Computed values

We ran HSE06 on a nearest-neighbor Sn_Hf–C_O pair in monoclinic HfO2 (charge +1, spin 1/2, on the O site with 3 Hf at a mean 2.08 Å, about C1 symmetry, nucleus: O with 4 Hf at 2.11 to 2.25 Å, 2.7 Å from the atom with the most spin) (remark: this charge is never the stable one) and found that its PAW-sphere p spin population of the atom is 0.013 electrons.